DFT results

SiO2 on Si(001) (model 4), O atom (bonded to 1 H at 0.96 Å and 1 Si at 1.60 Å with an angle of 121°; 7.5 Å into the amorphous SiO2 from the interface) in a stack / HSE06 (remark: one small model of the interface) / intrinsic-atomic-orbital (IAO) charge of O (ground state): -0.85 e